Compound; System; Theory; Remark; A_iso(²⁹Si) [MHz]; Anisotropic part b of the silicon-29 hyperfine interaction (where A∥ = a + 2b) [MHz]
diamond cubic silicon; interstitial calcium atom (Ca_i), charge +1, spin 1/2, about C3v symmetry, nucleus: Si with 4 Si at 2.35 to 2.36 Å, 8.07 Å from the atom with the most spin, mean of 6 alike; DD-PBE0 on HSE06 geometries; "probably depends on the cell's size; the isotropic part lacks core polarization"; -14.1; -0.16